First-principles data

At the r2SCAN on HSE06 geometries level, a complex of an oxygen monovacancy and an oxygen monovacancy (VO–VO) in alpha-quartz germanium oxide in P3₁21 (charge -1, spin 1/2, about C2 symmetry, nucleus: Ge with 2 O at 1.83 Å, with the most spin) (remark: the isotropic part lacks core polarization) shows an isotropic component of the germanium-73 hyperfine tensor of -463 MHz and a ⁷³Ge dipolar hyperfine constant T (A∥ = a_iso + 2T) of -8.74 MHz.
According to DD-PBE0 on HSE06 geometries, B on Ge's site next to a vacancy of Si in zinc-blende SiGe in F-43m (an ordered alloy, charge -1, spin 1, about C3v symmetry, nucleus: Ge with 4 Si at 2.40 to 2.42 Å, 4.09 Å from the atom with the most spin, mean of 6 alike) (remark: the ground state is unsure; the isotropic part lacks core polarization) has an isotropic component of the germanium-73 hyperfine tensor of -4.63 MHz and a ⁷³Ge dipolar hyperfine constant T (A∥ = a_iso + 2T) of -0.91 MHz.
According to PBEsol on HSE06 geometries, a vacancy (VGe) in Ge (germanium) (at the measured lattice, charge -2, spin 1, about C3v symmetry, nucleus: Ge with 4 Ge at 2.45 to 2.47 Å, 4.27 Å from the atom with the most spin, mean of 6 alike) (remark: the ground state is unsure; probably depends on the cell's size; sensitive to the k-mesh; the isotropic part lacks core polarization) has an isotropic component of the germanium-73 hyperfine tensor of -2.86 MHz and a ⁷³Ge dipolar hyperfine constant T (A∥ = a_iso + 2T) of -0.89 MHz.